DFT results

Formula & System & Theory & Remark & Result \\
\hline
a-InGaZnO$_{4}$ obtained at a quenching rate of 3 K ps⁻¹ & O atom (bonded to 2 In and 1 Ga; to 2 In, 1 Ga and 1 Zn without the defect; 2.96 Å from the defect) at interstitial H (charge -1; as H on metal; nearest metals Zn at 1.5 Å, Ga at 2.5 Å, Ga at 2.7 Å, In at 2.9 Å and Ga at 3.0 Å) & DFT-r2SCAN & such values missed their lab check; a learned potential made the glass; usually not the lowest form at this charge; includes a lasting rearrangement of the glass & C_Q(¹⁷O) 4.77 MHz; EFG tensor asymmetry 0.56 \\
amorphous oxide of In and Zn in the atomic ratio 1:5 & O atom (bonded to 4 Zn; 2.76 Å from the defect) at an O vacancy holding one H (charge +1; as H on metal; the missing O was bonded to 1 In and 4 Zn; nearest metals Zn at 1.8 Å, Zn at 2.2 Å, In at 2.2 Å, Zn at 2.6 Å and Zn at 2.7 Å) & DFT-r2SCAN & such values missed their lab check; a learned potential made the glass & C_Q(¹⁷O) 1.99 MHz; EFG tensor asymmetry 0.88 \\
amorphous oxide of In and Ga in the atomic ratio 3:1 & O atom (bonded to 3 In and 1 Ga; 2.71 Å from the defect) at an O vacancy holding two H (charge +2; as one H on metal and a hydroxyl; the missing O was bonded to 1 In and 2 Ga; nearest metals Ga at 1.7 Å, Ga at 2.2 Å, In at 2.4 Å, In at 3.2 Å and Ga at 3.4 Å) & LAK on r2SCAN geometries & such values missed their lab check; a learned potential made the glass; includes a lasting rearrangement of the glass & C_Q(¹⁷O) 1.99 MHz \\
amorphous In-Ga-Zn-O (In:Ga:Zn = 5:1:6) & O atom (bonded to 4 In at 2.07 to 2.28 Å), non-defective cell, melt-quench realization 2 & HSE06 on r2SCAN geometries & such values missed their lab check; a learned potential made the glass; the sign means little, as η is near 1 & C_Q(¹⁷O) 2.09 MHz \\
amorphous In-Ga-Zn-O (In:Ga:Zn = 2:3:1) & O atom (bonded to 2 In and 1 Ga; 3.24 Å from the defect) at an O vacancy holding one H (charge +1; as H on metal; the missing O was bonded to 2 In and 1 Ga; nearest metals Ga at 1.7 Å, In at 2.1 Å, In at 3.3 Å, In at 3.5 Å and Ga at 3.6 Å) & DFT-r2SCAN & such values missed their lab check; a learned potential made the glass & C_Q(¹⁷O) 4.41 MHz; EFG tensor asymmetry 0.69 \\
amorphous In-Ga-Zn-O (In:Ga:Zn = 1:3:2) & O atom (bonded to 2 Ga and 1 Zn; 3.66 Å from the defect) at an O vacancy (charge +2; the missing O was bonded to 1 Ga and 2 Zn; nearest metals Zn at 2.4 Å, Zn at 2.6 Å, Ga at 2.8 Å, Ga at 3.4 Å and Ga at 3.4 Å) & DFT-r2SCAN & such values missed their lab check; a learned potential made the glass & C_Q(¹⁷O) 5.94 MHz; EFG tensor asymmetry 0.58 \\
amorphous In-Ga-Zn oxide (In:Ga:Zn = 2:1:1) & O atom (bonded to 1 In and 2 Ga; to 2 In and 2 Ga without the defect; 3.61 Å from the defect) at an O vacancy (charge +2; the missing O was bonded to 2 In and 1 Ga; nearest metals In at 2.3 Å, Ga at 2.4 Å, In at 2.4 Å, In at 2.7 Å and Ga at 3.5 Å) & HSE06 on r2SCAN geometries & such values missed their lab check; a learned potential made the glass; includes a lasting rearrangement of the glass & C_Q(¹⁷O) -3.53 MHz \\